DFT results

MS-B86bl gives Co₃Ni₂Y [P6/mmm, #191] a net magnetization of 0.84 Bohr magnetons per atom.